First-principles data

- WZn2O4 (C2/c), substitutional F impurity at the O site, Wyck. 8f, x/a = 0.15, y/b = 0.29, z/c = 0.68: r2SCAN with HSE06 band edges (remark: further charges may be stable) transition level above valence band (+1/0) 0.82 eV, transition level below conduction band (+1/0) 1.05 eV, transition level above valence band (0/-1) 1.01 eV, transition level below conduction band (0/-1) 0.86 eV
- inverse spinel SnZn2O4 (Imma), Zn-on-Sn antisite defect: DFT-HSE06 transition level above valence band (+1/0) 0.05 eV, transition level below conduction band (+1/0) 2.76 eV, transition level above valence band (0/-1) 0.34 eV, transition level below conduction band (0/-1) 2.48 eV, transition level above valence band (-1/-2) 1.12 eV, transition level below conduction band (-1/-2) 1.70 eV
- SnGeTe2 (R3m), Ge-on-Sn antisite defect: r2SCAN+rVV10 with HSE06 band edges transition level above valence band (0/-2) 0.23 eV, transition level below conduction band (0/-2) 0.05 eV
- BaGeO3 (P212121), Sb on Ge's site: r2SCAN with HSE06 band edges transition level above valence band (+1/0) 3.50 eV, transition level below conduction band (+1/0) 1.98 eV, transition level above valence band (0/-1) 3.81 eV, transition level below conduction band (0/-1) 1.68 eV